Computed values

MoIn4 [Im-3m]; r²SCAN; E_f: -0.1 eV/atom
NaCuMnSe3 [P2_1/m]; r²SCAN; E_f: -0.7 eV/atom
Sr2Ni3ZnGe4 [P-4m2]; r²SCAN; E_f: -0.5 eV/atom
Sr5Ag4Zn [P4/mmm]; r²SCAN; E_f: -0.2 eV/atom